| crystal | space group | system | method | remark | result |
|---|---|---|---|---|---|
| Ti (titanium) | P6/mmm | - | TPSS | doubtful: the average over energy may be far from the value at the Fermi level itself, and can even change the other way | electronic density of states near the Fermi level (within about 0.2 eV) 0.971 states/eV per atom |
| BaAu₂AlGa | Pmm2 | +2.4% [010]/[001] shear strain | r2SCAN meta-GGA | - | electronic density of states near the Fermi level (within about 0.2 eV) 0.555 states/eV per atom; total energy per atom referenced to zero strain 1.124 meV atom⁻¹; shearing stress 0.643 GPa |
| BaCdMnZn₂As₂O₂ | I4mm | same cell size and shape as BaSrMnZn₂As₂O₂ | r2SCAN meta-GGA | - | electronic density of states near the Fermi level (within about 0.2 eV) 0.122 states/eV per atom; spin polarization near E_F 35.72 %; largest atomic spin magnetic moment 4.239 μ_B |
| NbNi3 | Pmmn | +2.25% shear strain between [010] and [100] | r2SCAN+rVV10+SOC | - | electronic density of states near the Fermi level (within about 0.2 eV) 0.616 states/eV per atom |
| Fe7Sn | I4/mmm | - | r2SCAN meta-GGA | - | electronic density of states near the Fermi level (within about 0.2 eV) 0.517 states/eV per atom; spin polarization near E_F -34.59 %; largest atomic spin magnetic moment 2.721 μ_B |
| Sc3As2Se | P-3m1 | +1.5% uniaxial strain along [11-20] | DFT (PBEsol) | - | electronic density of states near the Fermi level (within about 0.2 eV) 0.286 states/eV per atom; total energy per atom referenced to zero strain 1.684 meV atom⁻¹; uniaxial normal stress (compression negative) 1.921 GPa |
| NiPt3Te4 | Fmmm | +1% biaxial strain in the (001) plane | r2SCAN meta-GGA | - | electronic density of states near the Fermi level (within about 0.2 eV) 0.127 states/eV per atom; total energy per atom referenced to zero strain 1.542 meV atom⁻¹; average of the two in-plane principal stresses (tension taken as positive) 0.991 GPa |
| Pd6BBi2 | Fm-3m | - | TM | - | electronic density of states near the Fermi level (within about 0.2 eV) 0.531 states/eV per atom |